Simulation summary

At the DFT-r2SCAN level, La4Si4O13 (space group P21) shows a bulk modulus of 102 GPa.
According to r2SCAN+rVV10, a (112̄6)-oriented Hg₂Au surface (space group #194) (remark: perhaps lowered by a distortion) has a surface energy of 0.51 J/m².
According to DFT-r2SCAN, TaLu₂C₂Sb (space group #194) has a net magnetic moment of 0.00 μB per atom.
According to r2SCAN+rVV10, Sc₂S₃ (space group #11) has a net magnetic moment of 0.00 μB per atom.